{"formula": "elementary step CH₂CHC* + * → CHCHC* + H* on Ru(101̄5)", "xc": "RPBE//rev-vdW-DF2", "activation barrier from the adsorbed reactant [eV]": 0.35}
{"formula": "the reaction CHNH2* → NH2* + CH* on Ni/Si-terminated NiSi(111)", "xc": "RPBE//rev-vdW-DF2", "activation barrier from the adsorbed reactant [eV]": 0.68}
{"formula": "loss of the acetylacetonate ligand from Al(N(CH₃)₂)(acac)* to give Al(N(CH₃)₂)* and acac* on Al/Ir-terminated IrAl(110)", "case": "acac: acetylacetonate", "xc": "RPBE//rev-vdW-DF2", "remark": "the saddle has no imaginary mode on a rigid slab; the surface itself rearranges; a much lower path may exist; DFT didn't follow the whole path", "activation barrier from the adsorbed reactant [eV]": 2.20}
{"formula": "decomposition of chemisorbed or physisorbed AlHI to surface-bound AlH and I on Al/Sc-terminated Al₃Sc(111)", "xc": "rev-vdW-DF2", "remark": "this method missed its lab check", "activation barrier from the adsorbed reactant [eV]": 0.09}
{"formula": "CH₃CH(CH₂)CH₃ ligand loss from Al(CH₃CH(CH₂)CH₃)F₂* to give AlF₂* and CH₃CH(CH₂)CH₃* on aluminum-terminated γ-TiAl(110)", "xc": "r2SCAN+rVV10//rev-vdW-DF2", "remark": "the same calculation in rev-vdW-DF2 missed its lab check; the slab's lower magnetic state isn't used; the top lies below the separated reactants or products", "activation barrier from the adsorbed reactant [eV]": 0.59, "energy of the transition state relative to the gas-phase reactant [eV]": -1.71}
{"formula": "the reaction C2H4* → CH2CH* + H* on Si-terminated NiSi2(111)", "xc": "RPBE//rev-vdW-DF2", "activation barrier from the adsorbed reactant [eV]": 1.53, "energy of the transition state relative to the gas-phase reactant [eV]": 0.96}
{"formula": "fragmentation of adsorbed SiI₂N(CH₃)₂ into N(CH₃)₂ and SiI₂ adspecies on Si-terminated t-MoSi₂(112)", "xc": "RPBE//rev-vdW-DF2", "activation barrier from the adsorbed reactant [eV]": 0.16}
{"formula": "ScSi(010) surface reaction cyclo[CH(SiCl₂)CHCHCHCH](ad) → cyclo[CH(SiCl)CHCHCHCH](ad) + Cl(ad) (Sc/Si-terminated, axis convention c < a < b)", "xc": "optB88-vdW//rev-vdW-DF2", "remark": "the same calculation in rev-vdW-DF2 missed its lab check; the program warned about an electronic state; the saddle is mainly another motion than the bond's breaking; further bonds break past the saddle", "activation barrier from the adsorbed reactant [eV]": 0.47}
{"formula": "the reaction Mo(NH2)F5* → Mo(NH2)F4* + F* on Mo/N-terminated β-Mo2N(001)", "xc": "optB88-vdW//rev-vdW-DF2", "remark": "the same calculation in rev-vdW-DF2 missed its lab check", "activation barrier from the adsorbed reactant [eV]": 0.27}
{"formula": "the reaction CHOH* → HCO* + H* on Mo(111)", "xc": "optB88-vdW//rev-vdW-DF2", "remark": "the same calculation in rev-vdW-DF2 missed its lab check", "activation barrier from the adsorbed reactant [eV]": 0.43}
{"formula": "C₂H₅* → CH₃* + CH₂* step on the Si-terminated PtSi(011) surface, indexed with b < a < c", "xc": "r2SCAN+rVV10//rev-vdW-DF2", "remark": "the same calculation in rev-vdW-DF2 missed its lab check", "activation barrier from the adsorbed reactant [eV]": 2.66}
{"formula": "reaction Rh(C2H4)(Cp)* → Rh(C2H4)* + (Cp)* on Al/Rh-terminated RhAl(110)", "xc": "RPBE//rev-vdW-DF2", "activation barrier from the adsorbed reactant [eV]": 0.27}
{"formula": "reaction Ir(cyclo[CCH2CH2CHCHCH2CH2CH])(MeCp)* → Ir(MeCp)* + cyclo[CCH2CH2CHCHCH2CH2CH]* on Ir(111) precovered with 5.0 O per nm²", "case": "slab cell with a surface area of 1.61 nm²", "xc": "r2SCAN+rVV10//rev-vdW-DF2", "remark": "the same calculation in rev-vdW-DF2 missed its lab check on clean surfaces' barriers; only an estimate, as no saddle converged", "activation barrier from the adsorbed reactant [eV]": 2.10, "reverse activation barrier from the separately adsorbed products [eV]": 2.35}
{"formula": "surface reaction Ru(CH₂C(CH)CH₂)(ads) → Ru(ads) + CH₂C(CH)CH₂(ads) on RuAl(100) (Al termination)", "xc": "r2SCAN+rVV10//rev-vdW-DF2", "remark": "the same calculation in rev-vdW-DF2 missed its lab check", "activation barrier from the adsorbed reactant [eV]": 0.94}
{"formula": "N(CH₃)₂ group transfer from adsorbed Al(N(CH₃)₂)(CH₃)₂ to the Al-terminated Al₃Ta(110) surface leaving adsorbed Al(CH₃)₂", "xc": "optB88-vdW//rev-vdW-DF2", "remark": "the same calculation in rev-vdW-DF2 missed its lab check", "activation barrier from the adsorbed reactant [eV]": 0.85, "energy of the transition state relative to the gas-phase reactant [eV]": -1.10}
{"formula": "the reaction Co(CO)* → Co* + CO* on Co/Si-terminated CoSi2(110)", "xc": "optB88-vdW//rev-vdW-DF2", "remark": "the same calculation in rev-vdW-DF2 missed its lab check", "activation barrier from the adsorbed reactant [eV]": 0.59}
{"formula": "the reaction CHCHCHCHCH* → CHCHCHCCH* + H* on Cu(111)", "xc": "optB88-vdW//rev-vdW-DF2", "remark": "the same calculation in rev-vdW-DF2 missed its lab check; the barrier may be too low, as DFT didn't follow the whole path", "activation barrier from the adsorbed reactant [eV]": 1.32}
{"formula": "the reaction OH* → H* + O* on N/Ti-terminated TiN(100)", "xc": "optB88-vdW//rev-vdW-DF2", "remark": "the same calculation in rev-vdW-DF2 missed its lab check", "activation barrier from the adsorbed reactant [eV]": 1.13}
{"formula": "SiCl₂F₂* dissociation to SiClF₂* + Cl* over the Ru/Si-terminated CsCl-type RuSi(110) slab", "xc": "optB88-vdW//rev-vdW-DF2", "remark": "the same calculation in rev-vdW-DF2 missed its lab check", "activation barrier from the adsorbed reactant [eV]": 0.73, "energy of the transition state relative to the gas-phase reactant [eV]": 0.30}
{"formula": "elementary step CCHCHCCHCHCH₂CO* + * → CCHCHCCHCHCHCO* + H* on Rh(211)", "xc": "rev-vdW-DF2", "remark": "this method missed its lab check", "activation barrier from the adsorbed reactant [eV]": 0.77}
{"formula": "reaction chd* → cyclo[CH2CHCHCHCHCH]* + H* on Si-terminated TiSi(210) (axes b < c < a)", "case": "chd: 1,3-cyclohexadiene", "xc": "rev-vdW-DF2", "remark": "this method missed its lab check", "activation barrier from the adsorbed reactant [eV]": 0.56, "energy of the transition state relative to the gas-phase reactant [eV]": -0.67}
{"formula": "Rh(CH₂CHCH₂)(CO)₂(ads) → Rh(CH₂CCH₂)(CO)₂(ads) + H(ads) on Si-terminated RhSi(011) (MnP type, axes b < a < c)", "xc": "rev-vdW-DF2", "remark": "this method missed its lab check; the barrier may be too low, as DFT didn't follow the whole path", "activation barrier from the adsorbed reactant [eV]": 1.81, "energy of the transition state relative to the gas-phase reactant [eV]": -1.02}
{"formula": "the reaction Al(C2H5)I* → Al(C2H5)* + I* on Al-terminated Al3Ti(110)", "xc": "RPBE//rev-vdW-DF2", "remark": "the top lies below the separated reactants or products", "activation barrier from the adsorbed reactant [eV]": 0.04}
{"formula": "decomposition of chemisorbed or physisorbed CH₃CN to surface-bound CH₂CN and H on Al/Co-terminated CoAl(110)", "xc": "RPBE//rev-vdW-DF2", "activation barrier from the adsorbed reactant [eV]": 1.51, "energy of the transition state relative to the gas-phase reactant [eV]": 0.34}